First-principles data

Compound & Symmetry & Case & Method & Remark & Result \\
\hline
MgO & Fm-3m & interstitial arsenic (As_i) & DD-RSH-CAM & this charge state isn't settled & As–O nearest-neighbour bond length for charge +3 1.74 Å; As–O nearest-neighbour bond length for charge +1 1.97 Å; As–O nearest-neighbour bond length for charge -1 1.76 Å \\
I⁻ production by DEA to gas-phase SiH3I with SiH3 as the neutral fragment & - & - & PBE0-D3(BJ)//ωB97X-D3(BJ) & not checked against measurements & thermochemical threshold at 0 K 0.14 eV \\
monoclinic ZrO2, space group P21/c, anion-doped with nitrogen (3.12% of anion sites) and containing 1.56% compensating oxygen vacancies & - & Zr32O61N2 cell, energetically most favorable orientation of this phase when held to the polar phase's (001) plane at +2% equibiaxial strain & r2SCAN+rVV10 & not checked against measurements & mean strain-clamped static permittivity, electronic plus ionic 19.6; static permittivity normal to the film at fixed strain, with its long axis in the film's plane and its twofold axis in the film's plane 21.7; average ion-clamped dielectric constant ε∞ 4.94; minimum principal static dielectric constant (clamped, constant strain) 16.9; middle eigenvalue of the static dielectric tensor at fixed strain 20.3; largest eigenvalue of the static dielectric tensor at fixed strain 21.7 \\
reaction Rh(acac)(cod)(g) → Rh(s) + 29/4 C(s) + CO2(g) + 19/4 CH4(g) & - & acac: acetylacetonate, cod: 1,5-cyclooctadiene & rev-vdW-DF2 & this method missed its lab check, putting depositions too far uphill & electronic energy change of the reaction, ΔE -4.42 eV; ΔG_rxn (200 °C, each gas at 1 bar) -7.87 eV; ΔG_rxn (300 °C, each gas at 1 bar) -8.51 eV; ΔG_rxn (400 °C, each gas at 1 bar) -9.13 eV \\
InGaZnO4 & P2/m & antimony substitutional on gallium (SbGa), cation-ordered cell, M = 0 μB at charge +2, M = 1 μB at charge +1 & HSE06 hybrid DFT & one charge is never the lowest (negative U); from an extrapolated curve; such barriers missed their lab check, and real ones can be far lower & classical thermal barrier for electron capture from the 1D configuration-coordinate model, starting charge state +2 0.11 eV; non-radiative electron-capture barrier by Marcus theory, starting from charge state +2 0.15 eV; Marcus-theory energy barrier to hole capture, initial charge +1 0.58 eV \\
surface step CHCHCHC* + O* → CCHCHC* + OH* on the (110) face of molybdenum & - & - & harmonic transition-state theory on RPBE//rev-vdW-DF2 & - & log10 of the forward rate constant in s⁻¹ at 200 °C, per site at unit coverages -0.3; log10 of the forward rate constant in s⁻¹ at 300 °C, per site at unit coverages 2.0; log10 of the forward rate constant in s⁻¹ at 400 °C, per site at unit coverages 3.7; log10 of the site-normalized backward rate constant in s⁻¹ at unit coverages, 300 °C 8.9 \\
Ir(211): cyclo[CH(O)CH2CH2CHCHCH2CH2CH]* → cyclo[CCH2CH2CHCH(O)CH2CH2CH]* + H* & - & - & rev-vdW-DF2 & - & TS C···H distance (bond cleavage) 1.49 Å; abs(ν_imag) at the TS, rigid slab 703 cm^-1; Bader charge on the adsorbate in the transition state (net) -0.52 e; ΔZPE‡ (forward) -0.11 eV \\
elementary step *Al(acac)Cl → *Al(acac) + *Cl on the Al/Rh termination of RhAl(110) & - & acac: acetylacetonate & r2SCAN+rVV10//rev-vdW-DF2 & the same calculation in rev-vdW-DF2 missed its lab check & forward activation barrier from the adsorbed reactant 0.52 eV \\
hydrogen interstitial (H_i) in a-In-Ga-Zn-O with In:Ga:Zn = 1:3:6 & - & sample mean, EF at the conduction-band edge, referenced to ½H2 & DD-PBE0 & a learned potential made the glass; the activation energy is too high, to judge by measurements & E_form,min + E_mig (long-range), charge +1 0.94 eV \\
an isolated pair of neutral B and La atoms & - & lowest electronic state found, positive if the La end is positive & scalar-relativistic r2SCAN & - & dipole moment μ at an interatomic distance of 0.15 Å 2.34 D; dipole moment μ at an interatomic distance of 0.2 Å 3.24 D; dipole moment μ at an interatomic distance of 0.25 Å 4.48 D; dipole moment μ at an interatomic distance of 0.3 Å 4.91 D; dipole moment μ at an interatomic distance of 0.35 Å 4.96 D; dipole moment μ at an interatomic distance of 0.4 Å 4.78 D \\
alpha-quartz SiO2 & P3221 & Pt on Si's site, charge +1, spin 1/2, about C2 symmetry, nucleus: O with 2 Si at 1.60 to 1.61 Å, 4.27 Å from the atom with the most spin, mean of 2 alike & HSE06 hybrid DFT & the ground state is unsure & a_iso(¹⁷O) -4.30 MHz; anisotropic ¹⁷O hyperfine coupling constant b (A∥ = a + 2b) -2.96 MHz; ¹⁷O quadrupolar coupling constant CQ -5.10 MHz; EFG asymmetry (Vxx − Vyy)/Vzz 0.13; Voronoi spin population of the atom 0.015 electrons; spin-up minus spin-down s occupation in the atom's PAW sphere 0.001 electrons \\
hydroxylated α-Al2O3(0001) with a bridging OH density of 15.3 nm⁻² & - & band of the O-H stretch of OH bonded to two Al (the higher in wavenumber of 2 such; 3 modes per cell) at the reacting site before the step O-H* + MoCl5 → O-MoCl4* + HCl, simulation cell of 1.4 nm² & r2SCAN+rVV10 & not checked against measurements & integrated IR absorption intensity per cell, polarised along the surface normal 36 km/mol \\
gaseous HfCl2(NEt2)⁻ & - & singlet, anion of: dichloro(diethylamido)hafnium & ωB97X-D3(BJ) & - & ZPE correction 3.814 eV \\
gas-phase fragmentation of the rearranged CHI3⁺ cation to I⁺ and neutral CHI2 & - & - & ωB97M-V//ωB97X-D3(BJ) & not checked against measurements & dissociation energy at 0 K 3.09 eV \\
gas-phase reaction BMe2(OPh) → BMe2 + OPh & - & - & PBE0-D3(BJ) & not checked against measurements & bond-breaking enthalpy at 298 K 475.5 kJ/mol; reaction entropy at 298 K and 1 bar 181 J/(mol K) \\
the reaction CH3OH* → CH3* + OH* on Rh(111) & - & - & rev-vdW-DF2 & not checked against measurements & ΔEr (each adsorbed species calculated separately) -0.21 eV \\
otherwise H-covered Si(110) & - & band of the antisymmetric Si-Cl stretch of Cl bonded to Si (2 modes per cell) at the reacting site after the step SiHCl3(g) → SiCl3* + H* (at two bonded surface atoms (bare Si and bare Si)), 1.3 nm² cell & rev-vdW-DF2 & not checked against measurements; the product may have lower forms & integrated IR absorption intensity per cell, polarised along the surface normal 0.9 km/mol \\
In-Zn-O in the amorphous phase (In:Zn at. ratio 1:3) & - & In atom (neighbours O at 2.11, 2.18, 2.19 and 2.27 Å; nearest metal Zn at 3.01 Å; 2.17 Å from the defect) with the most spin in its sphere at an O vacancy (charge +1; the missing O was bonded to 2 In and 1 Zn; nearest metals Zn at 1.8 Å, In at 2.2 Å, In at 2.3 Å, Zn at 3.2 Å and Zn at 3.3 Å) & r2SCAN meta-GGA & not checked against measurements; a learned potential made the glass; it may ionize in a larger cell; this method's Ga and In couplings were 30 to 70% too small in two measured radicals; the isotropic part lacks core polarization; this form is never the stable one in HSE06 & ¹¹⁵In Fermi contact hyperfine coupling 3459 MHz; ¹¹⁵In A-tensor principal value (smallest by absolute value) 3390 MHz; principal hyperfine parameter Aii of ¹¹⁵In (second largest in magnitude) 3395 MHz; largest-magnitude eigenvalue of the In-115 hyperfine matrix 3592 MHz \\
wurtzite AlN with Sc on 33.3% of the cation sites, with the dopants filling whole columns along c & - & stress-free, Al32Sc16N48 cell & DFT-LDA & the same calculation in r2SCAN+rVV10 missed its lab check & ion-clamped dielectric constant perpendicular to c 5.38; εzz^∞ (z ∥ c) 5.61 \\
bare W(110) & - & full inhibitor layer of hexanethiol (bound by HexSH → C6H13S* + ½ H2), 1.48 nm² cell, 6.1 molecules per nm² & r2SCAN+rVV10 & - & mean S-W bond length to the surface 2.48 Å; average Bader partial charge of the largest surface-bound fragment of a molecule -0.63 e; change in cell dipole moment relative to the uninhibited surface, positive with the positive end outward 2.02 e Å \\
w-ZnO with 8.33% Al and 4.17% compensating vacancies on the cation sublattice & - & stress-free, Zn42Al4O48 SQS supercell, one configuration, monodomain & HSE06 hybrid DFT & not checked against measurements & C11 198 GPa; C12 107 GPa; C13 92 GPa; C33 198 GPa; C44 43 GPa \\
dissociative electron attachment to gas-phase Ni(CO)2(OH2) producing Ni(CO)(OH2)⁻ and CO & - & - & ωB97M-V//ωB97X-D3(BJ) & not checked against measurements & thermochemical threshold at 0 K 0.96 eV \\
Ga-Zn-O in the amorphous phase (Ga:Zn at. ratio 5:1) & - & O atom (bonded to 3 Ga; 3.76 Å from the defect) at an O vacancy (charge +2; the missing O was bonded to 4 Ga; nearest metals Ga at 1.9 Å, Ga at 2.1 Å, Ga at 2.2 Å, Ga at 2.4 Å and Ga at 3.6 Å) & HSE06 on r2SCAN geometries & such values missed their lab check; a learned potential made the glass & ¹⁷O quadrupolar coupling constant C_Q 5.49 MHz \\
baddeleyite-type HfO2 & - & carbon–fluorine complex (CO–FO), charge 0, spin 1/2, on the O site with 4 Hf at a mean 2.20 Å and the O site with 3 Hf at a mean 2.08 Å, about C1 symmetry, nucleus: O with 4 Hf at 2.15 to 2.29 Å, 2.57 Å from the atom with the most spin & r2SCAN on HSE06 geometries & this charge is never the stable one; in a test radical the isotropic part was over 25% off the all-electron value & a_iso(¹⁷O) -31.2 MHz; anisotropic ¹⁷O hyperfine coupling constant b (A∥ = a + 2b) -10.6 MHz \\